Ge1 S1 Sc2 (R-3m) by DFT-PBEsol → single-crystal elastic constant C13 68.09 GPa, single-crystal elastic constant C33 147.9 GPa, single-crystal elastic constant C44 77.93 GPa, intraband plasma frequency ωp (isotropic average) 2.983 eV, ħω_p,ab 3.225 eV, unscreened plasma frequency along c 2.428 eV
NaInW2O8 (P-3m1) by DFT-PBEsol → single-crystal elastic constant C13 22.22 GPa, single-crystal elastic constant C33 41.72 GPa, single-crystal elastic constant C44 7.86 GPa, νH 0.350, aggregate compressional wave velocity VP 3.353 km s⁻¹, transverse acoustic velocity vT in polycrystalline form 1.609 km s⁻¹
Hf1 Mg1 Pt1 Rh1 (I-4m2) by DFT-PBEsol → single-crystal elastic constant C13 160.6 GPa, single-crystal elastic constant C33 229.6 GPa, single-crystal elastic constant C44 90.55 GPa, intraband plasma frequency ωp (isotropic average) 4.903 eV, direction-averaged ρλ 14.88 10⁻¹⁶ Ω m², ρλ product along [001] 6.322 10⁻¹⁶ Ω m²
Ba3 O2 Te1 (P-3m1) by DFT-PBEsol → single-crystal elastic constant C13 38.90 GPa, single-crystal elastic constant C33 85.43 GPa, single-crystal elastic constant C44 34.01 GPa, νH 0.310, aggregate compressional wave velocity VP 3.785 km s⁻¹, transverse acoustic velocity vT in polycrystalline form 1.987 km s⁻¹
Al6 As3 P2 Sb1 (P3m1) by DFT-PBEsol → single-crystal elastic constant C13 36.71 GPa, single-crystal elastic constant C33 148.4 GPa, single-crystal elastic constant C44 30.10 GPa, νH 0.278, calculated Vickers hardness (empirical relation) 5.682 GPa, aggregate compressional wave velocity VP 5.965 km s⁻¹
C1 In1 La1 Ti2 (P4/mmm) by DFT-PBEsol → single-crystal elastic constant C13 33.91 GPa, single-crystal elastic constant C33 201.6 GPa, single-crystal elastic constant C44 30.40 GPa, highest spin moment of any atom 0.199 μ_B, νH 0.281, aggregate compressional wave velocity VP 5.275 km s⁻¹
ordered GaAs0.2Sb0.8 (I-4m2) by DFT-r2SCAN → single-crystal elastic constant C13 40.01 GPa, single-crystal elastic constant C33 90.79 GPa, single-crystal elastic constant C44 43.91 GPa, νH 0.241, calculated Vickers hardness (empirical relation) 5.417 GPa, aggregate compressional wave velocity VP 4.379 km s⁻¹
Ni2 W1 (P6/mmm) by DFT-PBEsol → single-crystal elastic constant C13 142.2 GPa, single-crystal elastic constant C33 579.1 GPa, single-crystal elastic constant C44 72.97 GPa, νH 0.325, aggregate compressional wave velocity VP 5.554 km s⁻¹, transverse acoustic velocity vT in polycrystalline form 2.831 km s⁻¹
Al2 Au1 Ti1 (P4/mmm) by DFT-HSE06 → single-crystal elastic constant C13 88.71 GPa, single-crystal elastic constant C33 211.6 GPa, single-crystal elastic constant C44 78.78 GPa, νH 0.272, aggregate compressional wave velocity VP 5.436 km s⁻¹, transverse acoustic velocity vT in polycrystalline form 3.043 km s⁻¹
KMgBiBr6 (P312) by DFT (LDA) → single-crystal elastic constant C13 13.69 GPa, single-crystal elastic constant C33 18.16 GPa, single-crystal elastic constant C44 7.80 GPa, νH 0.347, aggregate compressional wave velocity VP 2.538 km s⁻¹, transverse acoustic velocity vT in polycrystalline form 1.229 km s⁻¹
Al2 Rh1 Ti1 (P-6m2) by DFT-r2SCAN → single-crystal elastic constant C13 108.4 GPa, single-crystal elastic constant C33 267.2 GPa, single-crystal elastic constant C44 103.3 GPa, νH 0.264, aggregate compressional wave velocity VP 6.617 km s⁻¹, transverse acoustic velocity vT in polycrystalline form 3.746 km s⁻¹
Ca1 O4 Zn3 (P-4m2) by DFT-PBEsol → single-crystal elastic constant C13 114.2 GPa, single-crystal elastic constant C33 132.1 GPa, single-crystal elastic constant C44 21.96 GPa, νH 0.410, aggregate compressional wave velocity VP 5.708 km s⁻¹, transverse acoustic velocity vT in polycrystalline form 2.231 km s⁻¹
ordered Mg0.8Zn0.2O (I4/mmm) by DFT-PBEsol → single-crystal elastic constant C13 104.8 GPa, single-crystal elastic constant C33 291.0 GPa, single-crystal elastic constant C44 129.8 GPa, νH 0.222, aggregate compressional wave velocity VP 8.616 km s⁻¹, transverse acoustic velocity vT in polycrystalline form 5.152 km s⁻¹
Cd1 Pb4 S5 (I4) by DFT-PBEsol → single-crystal elastic constant C13 19.63 GPa, single-crystal elastic constant C33 112.3 GPa, single-crystal elastic constant C44 17.05 GPa, νH 0.297, aggregate compressional wave velocity VP 3.529 km s⁻¹, transverse acoustic velocity vT in polycrystalline form 1.897 km s⁻¹
Ga1 N6 Sc4 Y1 (P-3m1) by DFT-r2SCAN → single-crystal elastic constant C13 94.77 GPa, single-crystal elastic constant C33 427.8 GPa, single-crystal elastic constant C44 117.7 GPa, νH 0.245, aggregate compressional wave velocity VP 8.602 km s⁻¹, transverse acoustic velocity vT in polycrystalline form 4.999 km s⁻¹
LiScSe2 (R-3m) by DFT-PBEsol → single-crystal elastic constant C13 25.05 GPa, single-crystal elastic constant C33 77.87 GPa, single-crystal elastic constant C44 26.77 GPa, νH 0.230, aggregate compressional wave velocity VP 4.646 km s⁻¹, transverse acoustic velocity vT in polycrystalline form 2.750 km s⁻¹
Ca1 Li1 Rb1 Te2 (I-4m2) by DFT-PBEsol → single-crystal elastic constant C13 8.09 GPa, single-crystal elastic constant C33 25.28 GPa, single-crystal elastic constant C44 2.10 GPa, νH 0.340
Au1 Cu2 Mg1 (P4/mmm) by DFT-HSE06 → single-crystal elastic constant C13 82.53 GPa, single-crystal elastic constant C33 133.8 GPa, single-crystal elastic constant C44 52.91 GPa, νH 0.327, aggregate compressional wave velocity VP 3.996 km s⁻¹, transverse acoustic velocity vT in polycrystalline form 2.028 km s⁻¹
Au1 Ni1 S2 (R-3m) by DFT-PBEsol → single-crystal elastic constant C13 88.05 GPa, single-crystal elastic constant C33 355.8 GPa, single-crystal elastic constant C44 16.61 GPa, νH 0.363, aggregate compressional wave velocity VP 4.377 km s⁻¹, transverse acoustic velocity vT in polycrystalline form 2.030 km s⁻¹
Ag1 Na2 O4 P1 (I-42m) by DFT-PBEsol → single-crystal elastic constant C13 49.46 GPa, single-crystal elastic constant C33 85.26 GPa, single-crystal elastic constant C44 24.48 GPa, νH 0.354, aggregate compressional wave velocity VP 4.991 km s⁻¹, transverse acoustic velocity vT in polycrystalline form 2.371 km s⁻¹
O6 Ti1 Zn2 Zr1 (R3) by DFT-PBEsol → single-crystal elastic constant C13 132.7 GPa, single-crystal elastic constant C33 263.1 GPa, single-crystal elastic constant C44 69.88 GPa, νH 0.333, aggregate compressional wave velocity VP 7.200 km s⁻¹, transverse acoustic velocity vT in polycrystalline form 3.602 km s⁻¹
GeBiTe3 (R-3) by HSE06+D3(BJ) → single-crystal elastic constant C13 19.56 GPa, single-crystal elastic constant C33 39.84 GPa, single-crystal elastic constant C44 23.41 GPa, νH 0.244
Au2CuSn (R3m) by DFT-PBEsol → single-crystal elastic constant C13 90.50 GPa, single-crystal elastic constant C33 134.0 GPa, single-crystal elastic constant C44 10.93 GPa, intraband plasma frequency ωp (isotropic average) 7.275 eV, ħω_p,ab 7.388 eV, unscreened plasma frequency along c 7.044 eV
Ti2ZnSn (I-4m2) by DFT-PBEsol → single-crystal elastic constant C13 57.01 GPa, single-crystal elastic constant C33 209.9 GPa, single-crystal elastic constant C44 50.25 GPa, intraband plasma frequency ωp (isotropic average) 2.172 eV, ħω_p,ab 2.075 eV, unscreened plasma frequency along c 2.354 eV
Ba1 Pd1 Te2 (I-4m2) by DFT-r2SCAN → single-crystal elastic constant C13 38.91 GPa, single-crystal elastic constant C33 69.48 GPa, single-crystal elastic constant C44 20.48 GPa, intraband plasma frequency ωp (isotropic average) 2.837 eV, ħω_p,ab 2.963 eV, unscreened plasma frequency along c 2.566 eV
Ag1 Mg1 Sn2 (P4/mmm) by DFT-PBEsol → single-crystal elastic constant C13 49.20 GPa, single-crystal elastic constant C33 92.05 GPa, single-crystal elastic constant C44 11.53 GPa, intraband plasma frequency ωp (isotropic average) 8.342 eV, ħω_p,ab 8.618 eV, unscreened plasma frequency along c 7.759 eV
Nb1 Pt1 (P4/nmm) by DFT-HSE06 → single-crystal elastic constant C13 179.8 GPa, single-crystal elastic constant C33 380.0 GPa, single-crystal elastic constant C44 88.92 GPa, νH 0.386, aggregate compressional wave velocity VP 4.585 km s⁻¹, transverse acoustic velocity vT in polycrystalline form 1.975 km s⁻¹
La1 Lu1 O6 Y2 (P3m1) by DFT-HSE06 → single-crystal elastic constant C13 97.44 GPa, single-crystal elastic constant C33 171.3 GPa, single-crystal elastic constant C44 79.15 GPa, νH 0.377, aggregate compressional wave velocity VP 5.299 km s⁻¹, transverse acoustic velocity vT in polycrystalline form 2.354 km s⁻¹
Al1 As2 Ga2 P1 (P3m1) by DFT-PBEsol → single-crystal elastic constant C13 36.85 GPa, single-crystal elastic constant C33 150.6 GPa, single-crystal elastic constant C44 39.08 GPa, νH 0.253, calculated Vickers hardness (empirical relation) 6.717 GPa, aggregate compressional wave velocity VP 5.540 km s⁻¹
Cd2 Mg1 S4 Zn1 (P3m1) by DFT-PBEsol → single-crystal elastic constant C13 45.00 GPa, single-crystal elastic constant C33 107.0 GPa, single-crystal elastic constant C44 16.74 GPa, νH 0.358, aggregate compressional wave velocity VP 4.696 km s⁻¹, transverse acoustic velocity vT in polycrystalline form 2.207 km s⁻¹
At2 Cd1 (P4_2/nmc) by rVV10 → single-crystal elastic constant C13 14.06 GPa, single-crystal elastic constant C33 19.94 GPa, single-crystal elastic constant C44 8.09 GPa, νH 0.346
Ge2 Se3 Sr1 (P-3m1) by DFT (LDA) → single-crystal elastic constant C13 47.14 GPa, single-crystal elastic constant C33 102.4 GPa, single-crystal elastic constant C44 58.65 GPa, νH 0.240, aggregate compressional wave velocity VP 4.584 km s⁻¹, transverse acoustic velocity vT in polycrystalline form 2.682 km s⁻¹